First-principles data

low-density amorphous InGaZnO4 (5.53 g/cm³), In atom (bonded to 4 O and 1 H; to 6 O without the defect; 1.82 Å from the defect) at an O vacancy holding one H (charge +1; as H on metal; the missing O was bonded to 3 In and 1 Zn; nearest metals In at 1.8 Å, In at 2.5 Å, In at 2.8 Å, In at 2.9 Å and Zn at 3.0 Å)
functional: r²SCAN
remark: such values missed their lab check, which had only other elements; a learned potential made the glass
nuclear quadrupole interaction constant C_Q(¹¹⁵In): 205 MHz
electric-field-gradient (EFG) asymmetry η: 0.55